| crystal | symmetry | system | theory | result |
|---|---|---|---|---|
| KPtF$_{6}$ | - | (11-20) film, ≈7 Å thick, F → Cl substitution at the outermost F sites | AM05 | vacuum work function 6.81 eV |
| Sr$_{3}$Rh$_{2}$Cu | R-3c | neutral interstitial Cu, supercell size: 24 atoms | GAM | average DOS within approximately ±0.4 eV of the Fermi level 0.654 states/eV per atom |
| Y$_{2}$S$_{3}$ | Pnma | substitutional As on the S site (5-fold site), with 8.33% arsenic | r2SCAN | cell spin magnetic moment 1 Bohr magnetons; maximum spin magnetic moment on a single atom 0.473 Bohr magnetons |
| CaMgAuAl(0 0 1) surface | C2/m | 7.6 Å thick | HSE06 | average DOS within approximately ±0.2 eV of the Fermi level 0.349 states/eV per atom |